Calculated properties

HSE06 with spin–orbit coupling run on Sn4TeSe2S in P2/m, electrons finished: thermopower at 600 K for a doping level of 1e+18 cm⁻³ = -33 μV K⁻¹, thermopower at 600 K for a doping level of 1e+19 cm⁻³ = -42 μV K⁻¹, thermopower at 600 K for a doping level of 1e+20 cm⁻³ = -67 μV K⁻¹, thermopower at 600 K for a doping level of 1e+21 cm⁻³ = -53 μV K⁻¹